Calculated properties

LAK run on an O vacancy in a stack of monoclinic HfO2(010) between Mo(110) electrodes, 9.2 Å from the electrode's outer plane at interface 1, in the monoclinic HfO2, at a site bonded to 4 Hf, 9.4×10¹³ per cm² (remark: one site in one model) finished: q at EF of the electrode = 0.00 e, defect-to-electrode electron transfer (Bader charge analysis) = 0.00